Task: estimate the PBEsol result for orthorhombic lanthanum yttrium oxide (Pnma) (pressurized to 9 GPa) (remark: without LO-TO splitting).
Answer: highest-frequency Γ mode without LO–TO splitting 648 cm-1

Task: estimate the PET-MAD-S 1.6 (machine-learned potential) result for monoclinic Pb6SeSTe4 (C2/m).
Answer: polycrystalline shear modulus in the Voigt-Reuss-Hill approximation 22.27 GPa, Young's modulus E in the Hill approximation 56.90 GPa, highest Γ-point phonon frequency of the simulation cell 163.8 cm-1, ΔH_mix relative to Pb3SeTe2 (P-3m1) and Pb3STe2 (P-3m1) 0.855 meV per atom, isotropic Poisson ratio (VRH) 0.277 and longitudinal sound speed in the polycrystalline material 3.027 km/s